Computed values

Q: What does DFT-LDA give for the (11-20) surface of CaCN2 (R-3m) (7.4 Å film)?
A: The VBM depth below vacuum is 4.77 eV.